1. monoclinic HI (space group C2/c, #15): r2SCAN+rVV10 mass density 3.82 g/cm³, crystal binding energy relative to isolated atoms 1.89 eV/atom; vs experiment: HI (phase not stated): density 3.58 g/cm³ (corrected to 0 K)
2. hexagonal Ti2HfScN4 (space group P63/mmc, #194): r²SCAN mass density 7.48 g/cm³, E_compound − E_competing phases 54 meV/atom, crystal binding energy relative to isolated atoms 6.84 eV/atom, D(EF) 0.38 per eV per atom
3. monoclinic AlLiNa2Cl6 (space group P21/c, #14): r²SCAN mass density 2.36 g/cm³, E_compound − E_competing phases 39 meV/atom, crystal binding energy relative to isolated atoms 3.46 eV/atom
4. tetragonal PtBaGe3 (space group I4mm, #107): r²SCAN mass density 8.44 g/cm³, E_compound − E_competing phases -62 meV/atom, crystal binding energy relative to isolated atoms 4.55 eV/atom, D(EF) 0.31 per eV per atom
5. tetragonal BiCdBaF (space group P4/nmm, #129): r²SCAN mass density 7.35 g/cm³, E_compound − E_competing phases -26 meV/atom, crystal binding energy relative to isolated atoms 3.51 eV/atom
6. cubic CaHF (space group F-43m, #216): r2SCAN+rVV10 mass density 2.53 g/cm³, E_compound − E_competing phases 28 meV/atom, crystal binding energy relative to isolated atoms 4.28 eV/atom
7. rhombohedral SnPbK2O3 (space group R3, #146): r²SCAN mass density 4.88 g/cm³, E_compound − E_competing phases 41 meV/atom
8. ThIrSb (space group P63mc): r²SCAN mass density 12.53 g/cm³, E_compound − E_competing phases 68 meV/atom, crystal binding energy relative to isolated atoms 6.19 eV/atom, D(EF) 0.26 per eV per atom
9. trigonal SeS2 (space group P-3m1, #164): r2SCAN+D4 mass density 3.72 g/cm³, E_compound − E_competing phases 324 meV/atom
10. monoclinic AlO(OH)·H2O (space group P21, #4): r2SCAN+D4 mass density 2.44 g/cm³, E_compound − E_competing phases 30 meV/atom; vs experiment: Al(OH)3 (phase not stated): density 2.53 g/cm³
11. orthorhombic GeBrF (space group Pnma, #62): rev-vdW-DF2 mass density 3.84 g/cm³
12. rhombohedral PaBiBa2O6 (space group R-3, #148): r²SCAN mass density 7.71 g/cm³, E_compound − E_competing phases 6 meV/atom, crystal binding energy relative to isolated atoms 5.94 eV/atom
13. monoclinic Ga2S3 (space group Cm, #8), spin-paired calculation: r2SCAN+rVV10 mass density 4.08 g/cm³, crystal binding energy relative to isolated atoms 3.78 eV/atom; vs experiment: Ga2S3 (Cc): density 3.75 g/cm³, cohesive energy 3.92 eV per atom (heats of formation)
14. chalcopyrite AlCuS2: GGA-PBEsol mass density 3.56 g/cm³; vs experiment: density 3.47 g/cm³ (chalcopyrite)
15. hexagonal Sn3AuNa2 (space group P63/mmc, #194): GGA-PBEsol mass density 6.58 g/cm³, D(EF) 0.21 per eV per atom
16. tetragonal AgLiCl2 (space group P4/mmm, #123): r²SCAN mass density 3.87 g/cm³, E_compound − E_competing phases 37 meV/atom, crystal binding energy relative to isolated atoms 3.08 eV/atom